DFT results

Reacted HCl (split into Cl (on Al) and H (on O)) on am-Al2O3 with a surface OH concentration of 7.2 per nm² (coverage 0.90 per nm²) was studied in r2SCAN on r2SCAN+rVV10 geometries (remark: one small patch, and a learned potential made the glass; the surface is metastable, as it has a lower form; other products may be lower), where its vacuum level with the adsorbate relative to that of the adsorbate-free surface equals -0.25 eV.

an isolated system of one neutral sodium atom and one neutral tellurium atom (lowest electronic state found, classical scattering by the repulsive part of the potential, by centre-of-mass energy) was studied in scalar-relativistic MP2 (remark: not checked against measurements; the basis may hold a barely bound electron too tightly), where its momentum-transport cross section for collisions at 3000 eV equals 0.515 Å².

The reaction O-Si(nPr)(OMe)2* + H2O → O-Si(nPr)(OH)(OMe)* + MeOH (co-reactant's ligand exchange; following O-H* + Si(nPr)(OMe)3 → O-Si(nPr)(OMe)2* + MeOH; the grafted Si is bonded to one O of the surface) on alpha-cristobalite SiO2 (101) surface, single silanol coverage 4.9 /nm² (1.63 nm² cell) was studied in ωB97M-V//r2SCAN+rVV10 with a CCSD(T) cluster correction (remark: not checked against measurements), where its adsorption energy of the reactant before it reacts (negative values mean binding) equals -0.66 eV, its E_rxn (separated products vs. separated reactants) equals 0.19 eV, its pre-desorption reaction energy, from separated reactants to adsorbed products equals -0.39 eV and its product desorption energy equals 0.58 eV.

AlN(10-10), with one NH2 on each top Al and one H on each top N, after replacing 2.2 NH2 per nm² by F (0.93 nm² cell) was studied in r2SCAN+rVV10 (remark: from a provisional projection), where its average ICOHP of the F-Al bonds for added F coordinated to 1 Al equals -7.38 eV and its average F–Al ICOBI of added F atoms coordinated to 1 Al equals 0.58.